Simulation summary

According to r2SCAN, a neutral yttrium-site vacancy in Ca3Y3AgS8 [R-3m] (30-atom cell, from the pure elements) has a defect formation energy of 6.30 eV.

According to r2SCAN, the (11-20) surface of Ba2AuP [R-3m] (9.3 Å film) has a computed energy band gap of 0.77 eV.

According to r2SCAN, a substitutional lithium impurity at the zinc site (next to 4 Co and 8 Zn) in MnCoZn2 [P4mm] (1 in 16) has a ΔE_sub of -0.05 eV.

At the r2SCAN-L level, InGaAl3As5 [Cm] (remark: doubtful: it includes the strain energy of another functional's geometry) shows a formation enthalpy of -0.51 eV atom⁻¹.

At the r2SCAN level, the (100) surface plane of LiAgMoO4 [I-4] (12.6 Å film) shows an ionisation energy of 7.14 eV.

According to r2SCAN+SOC, a substitutional zinc impurity at the aluminum site in Nb2Al [I4/mcm] (1 in 16) has a ΔE_sub of 0.52 eV.

At the PET-MAD-S 1.6 (machine-learned potential) level, CsBrF [I4/mmm] shows a compression modulus of 20 GPa.

According to HSEsol, Sc2AlN [P63/mmc] has a density of electronic states g(E) within roughly 0.4 eV on either side of the Fermi level of 0.404 states/eV per atom, an isotropic shear modulus μ (Hill approximation) of 89.52 GPa, an aggregate Young's modulus Y (VRH) of 215.3 GPa, an elastic stiffness constant C11 of 240.8 GPa, an elastic stiffness constant C12 of 63.34 GPa and an elastic stiffness constant C13 of 56.33 GPa.